Calculated properties

DFT (r2SCAN) run on Al₃Os₂ (space group I4/mmm) finished: spin polarisation of the current, negative for the minority spin = 0.00 %, lowest plasma frequency of any direction = 2.54 eV, highest plasma frequency of any direction = 5.15 eV, resistivity times mean free path = 16.0 10⁻¹⁶ Ω m², resistivity times mean free path, along the best axis = 12.3 10⁻¹⁶ Ω m², resistivity times mean free path, along the worst axis = 40.7 10⁻¹⁶ Ω m²
DFT (r2SCAN) run on TaNi (space group P4/nmm) finished: spin polarisation of the current, negative for the minority spin = 0.00 %, lowest plasma frequency of any direction = 3.88 eV, highest plasma frequency of any direction = 5.27 eV, resistivity times mean free path = 10.7 10⁻¹⁶ Ω m², resistivity times mean free path, along the best axis = 9.2 10⁻¹⁶ Ω m², resistivity times mean free path, along the worst axis = 15.8 10⁻¹⁶ Ω m²
DFT (r2SCAN) run on Co2OsAl3 (space group P-3m1) finished: spin polarisation of the current, negative for the minority spin = 0.00 %, lowest plasma frequency of any direction = 3.20 eV, highest plasma frequency of any direction = 4.73 eV, resistivity times mean free path = 18.2 10⁻¹⁶ Ω m², resistivity times mean free path, along the best axis = 15.0 10⁻¹⁶ Ω m², resistivity times mean free path, along the worst axis = 31.5 10⁻¹⁶ Ω m²
DFT (r2SCAN) run on TaCo4Al3 (space group I4/mmm) finished: spin polarisation of the current, negative for the minority spin = 62 %, lowest plasma frequency of any direction = 2.09 eV, highest plasma frequency of any direction = 3.84 eV, resistivity times mean free path = 21.1 10⁻¹⁶ Ω m², resistivity times mean free path, along the best axis = 16.6 10⁻¹⁶ Ω m², resistivity times mean free path, along the worst axis = 47.3 10⁻¹⁶ Ω m²
DFT (r2SCAN) run on Al₇ZnRu₅ (space group P-1) finished: spin polarisation of the current, negative for the minority spin = 0.00 %, lowest plasma frequency of any direction = 2.50 eV, highest plasma frequency of any direction = 3.40 eV, resistivity times mean free path = 25.3 10⁻¹⁶ Ω m², resistivity times mean free path, along the best axis = 21.9 10⁻¹⁶ Ω m², resistivity times mean free path, along the worst axis = 33.0 10⁻¹⁶ Ω m²
DFT (r2SCAN) run on AlNiHf (space group Imma) finished: spin polarisation of the current, negative for the minority spin = 0.00 %, lowest plasma frequency of any direction = 3.77 eV, highest plasma frequency of any direction = 4.27 eV, resistivity times mean free path = 11.8 10⁻¹⁶ Ω m², resistivity times mean free path, along the best axis = 11.2 10⁻¹⁶ Ω m², resistivity times mean free path, along the worst axis = 12.2 10⁻¹⁶ Ω m²
DFT (r2SCAN) run on RhW (space group Pnma) finished: spin polarisation of the current, negative for the minority spin = 0.00 %, lowest plasma frequency of any direction = 3.97 eV, highest plasma frequency of any direction = 4.84 eV, resistivity times mean free path = 10.7 10⁻¹⁶ Ω m², resistivity times mean free path, along the best axis = 8.6 10⁻¹⁶ Ω m², resistivity times mean free path, along the worst axis = 12.4 10⁻¹⁶ Ω m²
DFT (r2SCAN) run on Cu₂Ni₃Hf (space group R3m) finished: spin polarisation of the current, negative for the minority spin = 0.00 %, lowest plasma frequency of any direction = 3.08 eV, highest plasma frequency of any direction = 3.81 eV, resistivity times mean free path = 16.2 10⁻¹⁶ Ω m², resistivity times mean free path, along the best axis = 12.7 10⁻¹⁶ Ω m², resistivity times mean free path, along the worst axis = 18.7 10⁻¹⁶ Ω m²